{"compound": "LiF(100)", "system": "reaction LiCl* → Li vacancy + LiCl(g) at a top Li atom (originally bonded to 5 F), 1.18 nm² cell", "method": "r²SCAN+rVV10", "remark": "not checked against measurements", "etch product desorption energy [eV]": 3.49}
{"compound": "CuI(110)", "system": "reaction Cu(NMe2)* → Cu vacancy + Cu(NMe2)(g) at a top Cu atom (originally bonded to 3 I), 1.52 nm² cell", "method": "RPBE//r²SCAN+rVV10", "remark": "not checked against measurements; includes a rearrangement of the surface; the vacancy's form may be peculiar to r2SCAN+rVV10", "etch product desorption energy [eV]": 1.82}
{"compound": "fluorinated β-Ga2O3(010), with 11.6 F per nm²", "system": "reaction Ga(OiPr)2* + F* → Ga vacancy + GaF(OiPr)2(g) at a top Ga atom (originally bonded to 3 F and 2 O), 1.37 nm² cell", "method": "r²SCAN+rVV10", "remark": "not checked against measurements; a state may be metastable; the surface is metastable, as it has a lower form", "etch product desorption energy [eV]": 5.88}
{"compound": "amorphous HfO2 with 6.7 F/nm²", "system": "reaction HfCl3* + F* → Hf vacancy + HfFCl3(g) at a top Hf atom (originally bonded to 5 F and 1 O), surface unit cell of 1.19 nm²", "method": "r²SCAN+rVV10", "remark": "not checked against measurements; a state may be metastable; one patch of a glass that a learned potential made; the surface is metastable, as it has a lower form", "etch product desorption energy [eV]": 4.11}
{"compound": "F-terminated m-HfO2(-111) (18.3 F nm⁻²)", "system": "reaction HfBr3* + F* → Hf vacancy + HfFBr3(g) at a top Hf atom (originally bonded to already come out onto the surface, 6.3 Å from its site, and has 6 F), reconstructed surface, 1.31 nm² cell", "method": "r²SCAN+rVV10", "remark": "not checked against measurements; the surface has many rebuilt forms, and lower ones may exist; the surface is metastable, as it has a lower form", "etch product desorption energy [eV]": 2.86}
{"compound": "amorphous-state AlOF", "system": "reaction Al(CH3)2* + F* → Al vacancy + AlF(CH3)2(g) at a top Al atom (originally bonded to 4 F and 2 O), reconstructed surface, 1.39 nm² cell", "method": "rev-vdW-DF2//r²SCAN+rVV10", "remark": "not checked against measurements; a state may be metastable; one site of one small amorphous model", "etch product desorption energy [eV]": 3.33}
{"compound": "amorphous-state ZrF4", "system": "reaction Zr(CH3)3* + F* → Zr vacancy + ZrF(CH3)3(g) at a top Zr atom (originally bonded to 6 F), surface unit cell of 1.39 nm²", "method": "rev-vdW-DF2//r²SCAN+rVV10", "remark": "not checked against measurements; one site of one small amorphous model", "etch product desorption energy [eV]": 1.95}
{"compound": "NiCl2 (10-14)", "system": "reaction Ni(CNCH3)* + 2 Cl* → Ni vacancy + NiCl2(CNCH3)(g) at a top Ni atom (originally bonded to 5 Cl), surface unit cell of 1.44 nm²", "method": "r²SCAN+rVV10", "remark": "not checked against measurements; another spin state is close in energy", "etch product desorption energy [eV]": 3.22}
{"compound": "amorphous-state AlF3", "system": "reaction Al(acac)3* → Al vacancy + Al(acac)3(g) at a top Al atom (originally bonded to 5 F), surface unit cell of 1.39 nm²", "method": "r²SCAN+rVV10", "remark": "not checked against measurements; a state may be metastable; crowded by its periodic images; one site of one small amorphous model", "etch product desorption energy [eV]": 3.45}
{"compound": "SnF4 (001)", "system": "reaction Sn(acac)3* + F* → Sn vacancy + SnF(acac)3(g) at a top Sn atom (originally bonded to 6 F), surface unit cell of 1.65 nm²", "method": "RPBE//r²SCAN+rVV10", "remark": "not checked against measurements; a state may be metastable; crowded by its periodic images", "etch product desorption energy [eV]": 0.30}
{"compound": "pristine α-Al2O3(0001)", "system": "reaction AlCl3(TMEDA)* + 3 H* (on O) → Al vacancy holding 3 H + AlCl3(TMEDA)(g) (TMEDA = tetramethylethylenediamine) at a top Al atom (originally bonded to 3 O), surface unit cell of 1.37 nm²", "method": "ωB97M-V//r²SCAN+rVV10", "remark": "not checked against measurements; a state may be metastable", "etch product desorption energy [eV]": 2.43}
{"compound": "MgCl2(10-14)", "system": "reaction Mg(CF3COO)* + Cl* → Mg vacancy + MgCl(CF3COO)(g) at a top Mg atom (originally bonded to 5 Cl), 1.56 nm² cell", "method": "ωB97M-V//r²SCAN+rVV10", "remark": "not checked against measurements", "etch product desorption energy [eV]": 3.38}
{"compound": "LaF3 (0001)", "system": "reaction La(dmae)* + 2 F* → La vacancy + LaF2(dmae)(g) (dmae = 2-dimethylaminoethoxide) at a top La atom (originally bonded to 9 F), surface unit cell of 1.33 nm²", "method": "rev-vdW-DF2//r²SCAN+rVV10", "remark": "not checked against measurements", "etch product desorption energy [eV]": 5.52}
{"compound": "Ir(111) with an adatom", "system": "reaction Ir(HCOO)* → Ir(HCOO)(g) at the added Ir atom (originally bonded to 3 Ir), 1.59 nm² cell", "method": "r²SCAN+rVV10", "remark": "not checked against measurements; another spin state is close in energy", "etch product desorption energy [eV]": 6.40}
{"compound": "CuCl2 (001)", "system": "reaction Cu(NH3)2* + 2 Cl* → Cu vacancy + CuCl2(NH3)2(g) at a top Cu atom (originally bonded to 4 Cl), surface unit cell of 1.67 nm²", "method": "HSE06-D3(BJ)//r²SCAN+rVV10", "remark": "not checked against measurements; a lower magnetic state may exist; a state may be metastable; its electronic state is in doubt", "etch product desorption energy [eV]": 2.04}
{"compound": "amorphous-state GaF3", "system": "reaction Ga(acac)* + 2 F* → Ga vacancy + GaF2(acac)(g) at a top Ga atom (originally bonded to 5 F), surface unit cell of 1.39 nm²", "method": "ωB97M-V//r²SCAN+rVV10", "remark": "not checked against measurements; one site of one small amorphous model", "etch product desorption energy [eV]": 2.91}